First-principles data

compound	case	method	remark	ΔE_TS relative to the clean surface (gas-phase reference for both) [eV]
dissociation of adsorbed N2H4 into NH2NH* and H* on Rh(111) bearing 1.3 hexafluoroacetylacetonate per nm²	1.57 nm² cell, hfac: hexafluoroacetylacetonate	optB88-vdW//rev-vdW-DF2	the same calculation in rev-vdW-DF2 missed its lab check on clean surfaces' barriers; the clean surface's cell may differ in width	-0.39